Relaxed structures from a DFT study of an Al vacancy near the interface of Si3N4 on the polar faces of Al0.25Ga0.75N

They can include metastable forms and reference structures, such as a clean host or a free molecule. Learned potentials proposed many of the starting structures, and made any amorphous part.

A periodic cell (Al19Ga55H21N146Si50, charge +3, net moment 2 μB), relaxed in r2SCAN:
291
Lattice="11.4786 0 0 -0.4415 11.4701 0 -0.3003 -0.2072 23.7841" pbc="T T T"
H 7.229 10.346 0.015
N 10.171 1.224 0.489
N 0.021 6.643 0.546
N 9.154 4.423 0.691
N 6.96 1.999 0.819
N 3.797 2.733 0.849
N 6.059 5.042 0.769
N 2.096 8.916 0.835
N 10.539 9.702 0.81
N 4.277 11.096 0.776
N 0.716 3.544 0.856
N 8.276 7.388 0.906
N 5.21 8.052 0.902
N 1.598 0.448 0.999
N 3.065 5.799 0.989
N 7.439 10.44 0.999
Ga 8.722 2.505 1.195
Ga 10.116 7.88 1.308
Al 9.222 10.983 1.297
Ga 6.504 0.283 1.417
Ga 3.338 0.908 1.44
Al 0.37 1.714 1.38
Ga 5.646 3.21 1.395
Ga 10.929 4.904 1.401
Ga 7.8 5.596 1.41
Al 4.731 6.282 1.446
Ga 1.765 7.069 1.378
Al 0.811 10.204 1.413
Ga 2.531 4.098 1.485
Ga 6.954 8.648 1.52
Ga 3.873 9.344 1.484
N 9.203 10.957 3.224
N 0.327 1.811 3.328
N 8.745 2.518 3.269
N 10.074 7.864 3.268
N 0.837 10.095 3.331
N 6.496 0.211 3.369
N 3.466 0.969 3.395
N 5.609 3.333 3.363
N 10.896 4.876 3.356
N 7.779 5.568 3.363
N 4.793 6.341 3.374
N 1.712 7.129 3.365
N 6.923 8.626 3.437
N 3.875 9.333 3.413
N 2.493 4.064 3.471
Ga 9.131 4.297 3.828
Ga 1.659 0.464 3.903
Ga 10.07 1.244 3.928
Ga 6.939 2.016 3.898
Al 3.006 5.847 3.913
Ga 8.318 7.373 3.937
Ga 10.524 9.661 3.916
Ga 7.431 10.444 3.944
Ga 3.85 2.764 3.997
Ga 0.707 3.585 4.021
Al 6.038 5.065 3.955
Ga -0.059 6.653 4.026
Al 5.192 8.092 3.997
Al 2.117 8.869 3.99
Ga 4.314 11.148 4.026
N 6.072 5.034 5.847
N 1.675 0.491 5.894
N 10.083 1.252 5.892
N 6.94 1.951 5.883
N 3.846 2.762 5.948
N 2.989 5.846 5.855
N 0.018 6.727 5.905
N 8.336 7.351 5.882
N 5.187 8.134 5.885
N 2.183 8.886 5.896
N 10.516 9.684 5.872
N 7.411 10.459 5.907
N 4.353 11.141 5.985
N 0.64 3.679 6.181
Al 6.523 0.192 6.526
Ga 8.69 2.395 6.505
Ga 5.637 3.253 6.532
Ga 7.772 5.63 6.472
Ga 4.752 6.344 6.515
Al 1.72 7.124 6.467
Ga 10.131 7.867 6.494
Ga 6.966 8.651 6.486
Al 3.895 9.377 6.52
Ga 0.824 10.136 6.532
Ga 9.191 10.898 6.537
Ga 3.442 0.962 6.575
Ga 0.35 1.656 6.626
Ga 2.612 4.102 6.601
N 11.114 4.404 6.787
N 11.13 4.555 8.137
N 6.553 0.199 8.429
N 8.781 2.48 8.415
N 7.867 5.528 8.376
N 1.771 7.064 8.369
N 10.118 7.888 8.446
N 6.964 8.607 8.43
N 3.943 9.313 8.412
N 3.439 0.981 8.54
N 5.66 3.263 8.486
N 2.688 3.989 8.532
N 4.857 6.299 8.473
N 0.862 10.16 8.513
N 9.222 10.897 8.485
N 0.442 1.64 8.556
Ga 9.214 4.279 8.947
Al 6.125 5.007 9.043
Ga 0.016 6.674 8.972
Ga 8.336 7.357 8.995
Al 5.243 8.078 9.027
Ga 10.104 1.198 9.126
Ga 6.99 1.972 9.091
Al 3.952 2.717 9.129
Ga 3.063 5.805 9.12
Ga 2.183 8.848 9.111
Ga 7.44 10.389 9.083
Ga 4.329 11.112 9.073
Al 1.753 0.398 9.191
Ga 0.969 3.413 9.156
Ga 10.576 9.683 9.186
N 9.256 4.29 10.861
N 6.167 4.978 10.933
N 0.008 6.592 10.883
N 8.361 7.357 10.894
N 5.23 8.062 10.91
N 3.943 2.731 11.027
N 7.452 10.387 11.037
N 4.286 11.024 11.01
N 1.709 0.42 11.105
N 10.092 1.268 11.051
N 7.072 1.962 11.05
N 0.857 3.463 11.123
N 3 5.809 11.065
N 2.197 8.775 11.072
N 10.577 9.725 11.194
Ga 11.002 4.836 11.515
Ga 6.49 0.142 11.588
Al 8.82 2.561 11.555
Ga 5.712 3.208 11.637
Ga 7.903 5.601 11.553
Ga 4.826 6.255 11.56
Ga 10.113 7.872 11.579
Ga 7 8.575 11.554
Al 3.946 9.241 11.607
Ga 3.499 0.926 11.734
Al 0.375 1.668 11.663
Al 1.693 7.043 11.666
Ga 2.652 4.018 11.775
Ga 9.147 10.993 11.767
Ga 0.958 10.082 11.876
H 0.247 1.519 13.24
H 3.704 1.095 13.303
N 6.132 0.003 13.418
N 8.962 2.942 13.354
N 10.802 5.189 13.424
N 6.989 8.266 13.436
N 8.086 5.756 13.465
N 5.018 6.095 13.46
N 1.411 7.113 13.537
N 10.004 7.798 13.469
N 4.066 8.676 13.549
N 3.009 4.22 13.701
N 9.06 -0.021 13.786
N 5.614 3.132 13.753
N 1.571 9.799 13.808
H -0.016 4.521 13.857
Si 9.158 4.557 13.922
H 4.265 9.61 13.947
H 6.592 3.379 13.955
Si 8.405 7.405 13.996
Si 5.499 7.619 14.046
Si -0.208 6.828 14.111
Si 4.629 4.646 14.245
H 0.467 2.668 14.299
Si 2.392 8.323 14.317
H 9.363 10.965 14.35
Si 5.679 1.332 14.451
Si 8.878 1.714 14.54
Si 6.999 11.164 14.481
N 0.551 3.419 14.998
N 7.311 1.374 15.141
Si 0.905 10.594 15.1
Si 2.141 3.954 15.167
N 1.551 0.803 15.356
N 10.682 10.655 15.519
N 9.201 4.319 15.588
N 10.123 1.843 15.746
N 8.47 7.851 15.699
N 4.684 0.511 15.754
N 3.326 2.798 15.763
N 5.696 7.655 15.753
N 6.601 10.175 15.786
N -0.382 6.79 15.858
Si 10.613 3.467 16.034
N 4.745 4.844 15.964
N 2.817 8.04 16.003
Si -0.086 0.809 16.127
Si 3.045 1.172 16.117
H 9.019 5.109 16.194
N 1.959 5.292 16.26
Si 7.046 8.585 16.3
Si 9.806 7.585 16.747
Si 4.381 7.946 16.748
N 1.288 10.02 16.737
Si 5.288 10.877 16.78
H 6.463 2.086 16.948
Si 4.589 3.375 16.877
Si 0.49 5.77 17.018
Si 3.456 5.424 17.066
Si -0.363 10.199 17.144
N 4.243 9.598 17.363
N 11.08 4.22 17.468
Si 2.51 9.172 17.455
N 5.722 2.376 17.592
H 6.812 6.045 17.69
N 2.605 1.367 17.767
N 10.296 8.921 17.783
N -0.126 0.323 17.852
N 9.4 6.435 17.94
N 6.853 0.129 18.032
N 3.496 4.01 18.044
N 4.072 6.72 17.959
N 7.083 8.77 18.009
H 1.932 0.681 18.092
N 0.6 6.762 18.445
H 8.742 2.146 18.506
Si 7.927 5.996 18.65
Si 7.374 10.365 18.737
Si 2.67 2.734 18.803
Si 10.06 3.894 18.912
Si 5.921 1.277 19.032
N 9.65 2.212 18.961
N 8.355 4.433 19.202
Si 10.562 6.52 19.233
N 2.111 8.859 19.185
Si 10.364 0.691 19.268
N 8.982 10.68 19.346
Si 10.108 9.303 19.49
Si 6.5 8.133 19.579
Si 4.276 6.297 19.693
N 4.98 -0.055 19.817
N 1.303 3.037 19.826
Si 1.602 7.281 19.797
N 10.931 4.985 19.935
N 3.826 2.306 19.963
N 5.415 4.907 20.017
N 2.563 5.868 20.122
N 7.494 6.865 20.103
N 4.891 7.938 20.135
N 6.404 2.484 20.246
N 9.892 7.781 20.172
N 6.64 9.763 20.176
N 2.136 0.339 20.348
Si 7.11 4.055 20.301
N -0.029 9.899 20.44
Si 1.714 10.08 20.424
Si 1.123 4.665 20.476
Si 4.894 3.374 20.625
Si 3.769 0.748 20.653
Si 4.779 9.747 20.664
Si 1.118 1.605 20.913
N 10.979 0.95 20.994
H -0.394 10.703 20.966
Si 8.688 7.384 21.326
N 0.7 7.378 21.415
H 0.163 8.245 21.374
N 3.129 9.899 21.526
Si 7.256 10.102 21.777
N 8.362 0.294 22.008
N 7.331 4.338 22.044
N 0.77 4.839 22.192
N 9.539 6.04 22.218
N 8.199 8.754 22.185
H 7.547 0.853 22.285
N 4.054 0.961 22.335
N 4.488 3.658 22.274
N 5.523 10.164 22.268
Si 9.796 1.273 22.358
N 1.644 2.303 22.408
N 10.09 3.051 22.385
H 5.448 6.159 22.393
Si -0.171 6.252 22.499
Si 8.944 4.423 22.687
Si 5.741 4.769 22.794
Si 4.035 10.844 22.808
Si 3.397 2.428 22.906
Si 0.351 3.364 22.905
H 1.867 8.689 23.597
H 10.193 9.475 23.568
H 7.917 7.347 23.678
H 4.937 7.899 23.664

A periodic cell (Al19Ga55H21N146Si50, charge +1), relaxed in r2SCAN:
291
Lattice="11.4786 0 0 -0.4415 11.4701 0 -0.3003 -0.2072 23.7841" pbc="T T T"
H 7.239 10.337 0.014
N 10.168 1.221 0.494
N 0.011 6.631 0.558
N 9.146 4.418 0.691
N 6.957 1.995 0.803
N 6.058 5.036 0.771
N 2.09 8.911 0.839
N 10.534 9.698 0.814
N 4.273 11.089 0.776
N 3.791 2.73 0.85
N 0.705 3.545 0.867
N 8.273 7.375 0.912
N 5.208 8.047 0.902
N 1.593 0.444 1
N 3.062 5.797 0.983
N 7.439 10.433 1
Ga 8.711 2.515 1.239
Ga 10.11 7.872 1.318
Al 9.22 10.984 1.304
Ga 6.505 0.283 1.415
Ga 3.333 0.904 1.442
Al 0.365 1.713 1.388
Ga 5.647 3.203 1.395
Ga 10.897 4.886 1.448
Ga 7.804 5.577 1.443
Al 4.73 6.275 1.447
Ga 1.757 7.06 1.384
Al 0.806 10.201 1.419
Ga 2.524 4.098 1.491
Ga 6.956 8.639 1.523
Ga 3.87 9.338 1.486
N 9.202 10.96 3.226
N 0.327 1.813 3.332
N 8.742 2.53 3.266
N 10.07 7.864 3.273
N 0.834 10.094 3.334
N 6.494 0.207 3.364
N 3.462 0.967 3.394
N 5.604 3.331 3.358
N 10.86 4.867 3.397
N 7.773 5.558 3.369
N 4.786 6.341 3.372
N 1.708 7.127 3.367
N 6.923 8.623 3.436
N 3.873 9.331 3.413
N 2.487 4.066 3.473
Ga 1.654 0.467 3.91
Ga 10.058 1.259 3.933
Ga 6.943 2.014 3.905
Al 3.004 5.848 3.922
Ga 8.312 7.354 3.947
Ga 10.518 9.661 3.923
Ga 7.43 10.441 3.948
Ga 3.849 2.765 3.996
Ga 0.696 3.594 4.036
Al 6.036 5.066 3.96
Ga -0.068 6.643 4.034
Al 5.192 8.09 3.998
Al 2.114 8.869 3.993
Ga 4.316 11.149 4.028
Ga 9.092 4.285 4.059
N 6.072 5.038 5.845
N 1.673 0.498 5.897
N 10.069 1.293 5.893
N 6.944 1.95 5.881
N 3.846 2.762 5.942
N 2.995 5.856 5.858
N 0.029 6.758 5.908
N 8.339 7.32 5.887
N 5.191 8.139 5.882
N 2.19 8.898 5.895
N 10.508 9.702 5.877
N 7.412 10.452 5.906
N 4.36 11.146 5.984
N 0.661 3.691 6.196
Ga 8.705 2.583 6.422
Ga 7.89 5.483 6.395
Al 6.54 0.207 6.521
Ga 5.645 3.256 6.516
Ga 4.781 6.339 6.51
Al 1.731 7.136 6.469
Ga 10.12 7.876 6.492
Ga 6.984 8.625 6.481
Al 3.906 9.384 6.519
Ga 0.821 10.143 6.532
Ga 9.183 10.94 6.53
Ga 3.445 0.966 6.573
Ga 0.342 1.67 6.624
Ga 2.626 4.107 6.602
N 11.156 4.45 6.799
N 11.173 4.585 8.157
N 7.885 5.525 8.349
N 6.561 0.207 8.425
N 8.793 2.507 8.379
N 1.778 7.076 8.367
N 10.123 7.896 8.445
N 6.971 8.613 8.426
N 3.949 9.322 8.41
N 3.445 0.99 8.536
N 5.669 3.27 8.474
N 2.705 3.998 8.528
N 4.869 6.309 8.467
N 0.865 10.168 8.511
N 9.225 10.91 8.481
N 0.448 1.65 8.555
Ga 9.22 4.289 8.951
Al 6.146 5.016 9.019
Ga 0.018 6.667 8.96
Ga 8.337 7.344 8.972
Al 5.252 8.084 9.022
Ga 10.097 1.222 9.102
Ga 7.013 1.988 9.067
Al 3.966 2.728 9.126
Ga 3.077 5.817 9.113
Ga 2.187 8.856 9.11
Ga 7.445 10.394 9.076
Ga 4.338 11.123 9.069
Al 1.757 0.408 9.187
Ga 0.986 3.421 9.159
Ga 10.575 9.691 9.18
N 9.267 4.299 10.867
N 6.177 4.987 10.914
N 0.015 6.6 10.877
N 8.367 7.363 10.882
N 5.237 8.074 10.905
N 10.094 1.278 11.036
N 7.081 1.973 11.036
N 3.948 2.744 11.016
N 3.007 5.829 11.045
N 7.454 10.396 11.034
N 4.291 11.036 11.005
N 1.716 0.429 11.1
N 0.865 3.469 11.12
N 2.203 8.79 11.07
N 10.581 9.735 11.193
Ga 11.016 4.842 11.514
Ga 7.907 5.608 11.548
Ga 7.008 8.58 11.549
Ga 6.494 0.158 11.587
Al 8.825 2.569 11.55
Ga 5.717 3.22 11.635
Ga 4.833 6.26 11.554
Ga 10.118 7.877 11.572
Al 3.955 9.252 11.605
Ga 3.506 0.947 11.729
Al 0.378 1.676 11.652
Al 1.702 7.052 11.661
Ga 2.655 4.043 11.794
Ga 9.149 11.007 11.757
Ga 0.965 10.094 11.878
H 0.237 1.497 13.226
H 3.717 1.106 13.3
N 6.116 0.016 13.416
N 8.971 2.945 13.351
N 10.822 5.19 13.426
N 5.042 6.098 13.447
N 6.997 8.27 13.432
N 8.105 5.76 13.458
N 1.406 7.145 13.525
N 10.011 7.802 13.465
N 4.073 8.684 13.545
N 5.6 3.143 13.724
N 2.972 4.279 13.659
N 9.044 -0.008 13.787
N 1.583 9.822 13.81
H 0.008 4.524 13.862
Si 9.174 4.56 13.915
H 4.275 9.617 13.946
H 6.569 3.397 13.953
Si 8.412 7.408 13.99
Si 5.507 7.613 14.038
Si -0.197 6.835 14.106
Si 4.575 4.655 14.217
H 0.464 2.644 14.3
Si 2.396 8.335 14.309
H 9.344 10.973 14.348
Si 5.631 1.346 14.453
Si 8.863 1.724 14.544
Si 6.979 11.185 14.482
N 0.565 3.394 14.995
N 7.289 1.391 15.135
Si 2.187 3.902 15.122
Si 0.906 10.6 15.106
N 1.538 0.802 15.37
N 10.678 10.647 15.522
N 9.219 4.318 15.58
N 10.113 1.838 15.749
N 3.382 2.741 15.706
N 5.698 7.658 15.748
N 8.474 7.852 15.696
N 4.675 0.47 15.766
N 6.603 10.18 15.783
N 4.718 4.84 15.947
N -0.377 6.787 15.856
Si 10.63 3.458 16.023
N 2.815 8.043 15.995
Si -0.09 0.805 16.131
Si 3.033 1.18 16.142
H 9.038 5.105 16.19
N 1.956 5.258 16.242
Si 7.047 8.589 16.291
Si 9.81 7.579 16.742
Si 4.378 7.93 16.743
N 1.286 10.014 16.744
Si 4.543 3.349 16.846
Si 5.277 10.865 16.777
H 6.436 2.078 16.94
Si 0.504 5.752 17.005
Si 3.447 5.399 17.055
Si -0.366 10.195 17.146
N 4.247 9.577 17.378
N 11.076 4.21 17.466
Si 2.511 9.163 17.452
N 5.702 2.374 17.589
H 6.808 6.043 17.688
N 2.593 1.358 17.788
N 10.295 8.914 17.785
N -0.147 0.313 17.855
N 9.397 6.43 17.934
N 6.847 0.124 18.034
N 4.056 6.707 17.952
N 7.084 8.769 18.005
N 3.491 4.009 18.054
H 2.035 0.621 18.192
N 0.603 6.749 18.441
H 8.742 2.14 18.498
Si 7.924 5.992 18.646
Si 7.368 10.363 18.736
Si 2.665 2.738 18.796
Si 10.057 3.887 18.908
Si 5.91 1.282 19.017
N 9.641 2.206 18.97
N 8.349 4.43 19.201
Si 10.563 6.512 19.223
N 2.103 8.853 19.19
Si 10.357 0.685 19.272
N 8.974 10.672 19.356
Si 10.104 9.296 19.49
Si 6.494 8.129 19.571
Si 4.267 6.284 19.68
N 4.969 -0.055 19.817
N 1.293 3.033 19.833
Si 1.598 7.273 19.799
N 10.923 4.98 19.934
N 3.804 2.309 19.983
N 5.415 4.908 20.028
N 2.557 5.867 20.136
N 7.492 6.865 20.098
N 4.886 7.93 20.128
N 6.392 2.482 20.242
N 9.893 7.771 20.167
N 6.631 9.759 20.173
Si 7.1 4.053 20.299
N 2.128 0.329 20.372
N -0.036 9.893 20.445
Si 1.708 10.072 20.433
Si 1.117 4.659 20.48
Si 4.885 3.375 20.622
Si 3.762 0.751 20.657
Si 4.773 9.743 20.659
Si 1.111 1.605 20.919
N 10.972 0.945 21.001
H -0.4 10.702 20.965
Si 8.686 7.379 21.32
N 0.693 7.374 21.425
H 0.151 8.237 21.379
N 3.127 9.886 21.531
Si 7.252 10.098 21.773
N 8.357 0.289 22.019
N 7.33 4.333 22.043
N 0.76 4.835 22.196
N 9.533 6.036 22.221
N 8.199 8.752 22.176
H 7.546 0.838 22.329
N 4.048 0.955 22.341
N 4.486 3.655 22.277
N 5.519 10.159 22.265
Si 9.791 1.269 22.373
N 1.637 2.302 22.417
N 10.087 3.047 22.39
H 5.45 6.154 22.399
Si -0.179 6.247 22.51
Si 8.938 4.417 22.695
Si 5.742 4.763 22.798
Si 4.032 10.837 22.808
Si 3.393 2.426 22.908
Si 0.343 3.363 22.916
H 1.86 8.683 23.601
H 10.187 9.47 23.573
H 7.915 7.315 23.683
H 4.936 7.895 23.665

A periodic cell (Al19Ga55H21N146Si50, charge +3), relaxed in HSE06:
291
Lattice="11.4786 0 0 -0.4415 11.4701 0 -0.3003 -0.2072 23.7841" pbc="T T T"
H 7.235 10.362 0.013
N 10.176 1.215 0.48
N 0.027 6.655 0.525
N 9.161 4.426 0.701
N 3.803 2.73 0.842
N 0.727 3.534 0.841
N 6.052 5.045 0.755
N 2.1 8.918 0.833
N 10.545 9.703 0.81
N 4.284 11.089 0.772
N 6.959 2.001 0.851
N 8.278 7.408 0.891
N 5.212 8.051 0.907
N 1.606 0.442 1.017
N 3.064 5.798 1.022
N 7.441 10.444 0.999
Ga 8.729 2.48 1.139
Ga 10.975 4.924 1.345
Ga 10.12 7.882 1.298
Al 9.226 10.978 1.293
Ga 6.501 0.28 1.411
Ga 3.349 0.906 1.427
Al 0.374 1.706 1.366
Ga 5.644 3.218 1.383
Ga 7.782 5.624 1.356
Al 4.732 6.283 1.444
Ga 1.766 7.076 1.369
Al 0.816 10.2 1.416
Ga 2.537 4.086 1.477
Ga 6.952 8.657 1.516
Ga 3.873 9.343 1.481
N 9.203 10.95 3.224
N 0.325 1.797 3.317
N 8.757 2.512 3.279
N 10.937 4.884 3.308
N 7.79 5.574 3.348
N 10.073 7.861 3.259
N 0.84 10.085 3.331
N 6.499 0.215 3.371
N 3.475 0.971 3.388
N 5.615 3.338 3.365
N 4.802 6.34 3.378
N 1.714 7.131 3.356
N 6.923 8.629 3.436
N 3.879 9.334 3.412
N 2.496 4.053 3.466
Ga 9.168 4.31 3.52
Ga 1.67 0.454 3.88
Ga 10.079 1.231 3.92
Ga 6.944 2.021 3.878
Al 6.047 5.066 3.944
Al 3.002 5.844 3.889
Ga 8.321 7.383 3.926
Ga 10.529 9.653 3.911
Ga 7.43 10.448 3.937
Ga 3.855 2.764 3.995
Ga 0.713 3.565 4.001
Ga -0.053 6.665 4.033
Al 5.191 8.094 3.993
Al 2.122 8.862 3.989
Ga 4.315 11.148 4.019
N 6.08 5.039 5.843
N 2.969 5.84 5.844
N 1.694 0.459 5.878
N 10.095 1.2 5.888
N 6.946 1.963 5.881
N 3.85 2.766 5.948
N 0.001 6.726 5.897
N 8.328 7.4 5.88
N 5.187 8.134 5.885
N 2.191 8.877 5.894
N 10.523 9.676 5.868
N 7.406 10.482 5.907
N 4.346 11.14 5.978
N 0.639 3.579 6.119
Al 1.687 7.118 6.45
Al 6.496 0.187 6.527
Ga 5.632 3.259 6.546
Ga 4.703 6.353 6.51
Ga 10.152 7.863 6.495
Ga 6.946 8.7 6.494
Al 3.89 9.377 6.517
Ga 0.835 10.119 6.529
Ga 9.202 10.85 6.545
Ga 3.442 0.963 6.573
Ga 0.372 1.597 6.613
Ga 8.66 2.133 6.611
Ga 2.58 4.094 6.585
Ga 7.596 5.841 6.572
N 11.013 4.098 6.765
N 11.032 4.294 8.014
N 6.545 0.205 8.427
N 8.745 2.449 8.448
N 7.852 5.546 8.396
N 1.776 7.086 8.365
N 6.963 8.615 8.435
N 3.954 9.324 8.407
N 3.437 0.987 8.534
N 0.438 1.614 8.545
N 5.652 3.272 8.489
N 2.673 3.999 8.514
N 4.85 6.305 8.463
N 10.103 7.928 8.455
N 0.86 10.156 8.514
N 9.207 10.905 8.491
Ga 9.177 4.258 8.943
Ga 8.338 7.386 9.039
Al 5.241 8.082 9.039
Ga 6.951 1.968 9.134
Al 3.939 2.728 9.136
Al 6.098 5.01 9.077
Ga 3.054 5.81 9.128
Ga 0.065 6.903 9.077
Ga 2.212 8.877 9.123
Ga 7.427 10.4 9.109
Ga 4.326 11.121 9.086
Al 1.758 0.392 9.197
Ga 10.109 1.19 9.158
Ga 0.986 3.379 9.157
Ga 10.569 9.73 9.22
N 9.25 4.299 10.847
N 6.159 4.982 10.945
N 0.006 6.624 10.922
N 8.36 7.37 10.92
N 5.228 8.07 10.915
N 3.932 2.746 11.02
N 4.284 11.032 11.014
N 1.705 0.425 11.097
N 10.085 1.274 11.064
N 7.058 1.971 11.069
N 0.846 3.474 11.098
N 2.993 5.828 11.051
N 2.198 8.79 11.076
N 7.444 10.399 11.056
N 10.57 9.746 11.216
Ga 10.998 4.841 11.517
Ga 6.479 0.153 11.624
Al 8.811 2.57 11.566
Ga 7.893 5.606 11.573
Ga 4.815 6.262 11.585
Ga 10.1 7.9 11.628
Ga 6.991 8.584 11.584
Al 3.948 9.25 11.627
Ga 3.491 0.944 11.738
Al 0.376 1.677 11.665
Ga 5.691 3.215 11.678
Al 1.71 7.058 11.702
Ga 2.642 4.042 11.809
Ga 9.133 11.012 11.811
Ga 0.965 10.097 11.905
H 0.261 1.503 13.235
H 3.674 1.097 13.306
N 6.113 0.028 13.444
N 8.971 2.948 13.355
N 10.823 5.185 13.424
N 8.107 5.753 13.468
N 5.036 6.091 13.464
N 1.4 7.151 13.547
N 10.002 7.797 13.498
N 6.99 8.257 13.452
N 4.069 8.678 13.557
N 5.593 3.136 13.745
N 2.966 4.28 13.666
N 9.046 -0.005 13.804
N 1.584 9.822 13.814
H 0.004 4.519 13.867
Si 9.179 4.558 13.926
H 6.559 3.397 13.97
Si 8.403 7.397 14.017
H 4.275 9.607 13.959
Si -0.201 6.828 14.126
Si 5.499 7.605 14.06
Si 4.564 4.649 14.238
H 0.476 2.645 14.322
Si 2.394 8.339 14.33
H 9.345 10.985 14.376
Si 5.644 1.355 14.491
Si 6.98 11.194 14.506
Si 8.871 1.734 14.56
N 0.57 3.404 15.004
Si 2.189 3.909 15.14
Si 0.912 10.605 15.112
N 7.3 1.396 15.153
N 1.546 0.807 15.373
N 10.686 10.655 15.519
N 9.224 4.312 15.585
N 10.128 1.842 15.749
N 3.389 2.749 15.711
N 8.467 7.84 15.713
N 4.682 0.484 15.779
N 5.695 7.657 15.761
N 6.604 10.18 15.796
N -0.383 6.774 15.864
Si 10.637 3.46 16.031
N 4.713 4.842 15.96
N 2.817 8.046 16.009
Si -0.078 0.808 16.134
Si 3.039 1.188 16.148
H 9.033 5.089 16.201
N 1.956 5.259 16.257
Si 7.044 8.588 16.302
N 1.287 10.017 16.742
Si 9.809 7.572 16.752
Si 4.38 7.935 16.758
Si 5.28 10.868 16.791
Si 4.544 3.351 16.859
H 6.439 2.078 16.958
Si 0.499 5.747 17.015
Si 3.445 5.401 17.067
Si -0.365 10.194 17.142
N 4.245 9.582 17.379
N 11.076 4.214 17.474
Si 2.513 9.168 17.452
N 5.699 2.371 17.599
H 6.809 6.047 17.703
N 2.592 1.365 17.788
N 10.299 8.911 17.781
N -0.14 0.311 17.851
N 9.403 6.424 17.945
N 6.842 0.125 18.041
N 4.058 6.71 17.961
N 7.082 8.77 18.013
N 3.5 4.013 18.07
H 2.028 0.63 18.187
N 0.603 6.75 18.441
H 8.743 2.149 18.524
Si 7.931 5.994 18.656
Si 7.368 10.364 18.736
Si 2.677 2.736 18.799
Si 10.063 3.893 18.912
Si 5.902 1.283 19.024
N 9.652 2.212 18.971
N 8.358 4.434 19.216
Si 10.568 6.515 19.23
N 2.111 8.852 19.185
Si 10.363 0.684 19.26
N 8.979 10.674 19.346
Si 10.108 9.299 19.481
Si 6.497 8.127 19.572
Si 4.27 6.286 19.682
N 4.981 -0.064 19.826
N 1.309 3.037 19.835
Si 1.604 7.273 19.784
N 10.935 4.983 19.94
N 3.821 2.292 19.977
N 5.422 4.91 20.051
N 2.561 5.868 20.132
N 7.493 6.864 20.107
N 4.891 7.931 20.131
N 6.4 2.485 20.249
N 9.893 7.778 20.17
N 6.638 9.755 20.177
Si 7.099 4.061 20.299
N 2.135 0.325 20.362
N -0.028 9.893 20.434
Si 1.714 10.069 20.422
Si 1.133 4.667 20.467
Si 4.892 3.366 20.619
Si 3.768 0.734 20.658
Si 4.781 9.741 20.656
Si 1.126 1.604 20.902
N 10.985 0.947 20.993
H -0.389 10.7 20.954
Si 8.685 7.383 21.315
H 0.147 8.232 21.344
N 0.693 7.372 21.398
N 3.135 9.894 21.524
Si 7.258 10.089 21.77
N 8.37 0.282 22.002
N 7.331 4.335 22.05
H 7.545 0.869 22.153
N 0.771 4.834 22.189
N 9.538 6.036 22.217
N 8.195 8.742 22.194
N 4.053 0.95 22.342
Si 9.803 1.264 22.335
N 4.486 3.65 22.274
N 5.528 10.154 22.267
N 1.647 2.293 22.408
N 10.086 3.043 22.394
H 5.437 6.166 22.396
Si -0.173 6.247 22.469
Si 8.946 4.422 22.676
Si 5.732 4.769 22.767
Si 4.041 10.834 22.796
Si 3.398 2.42 22.893
Si 0.356 3.354 22.888
H 1.868 8.7 23.596
H 10.203 9.481 23.571
H 7.926 7.404 23.667
H 4.939 7.894 23.67
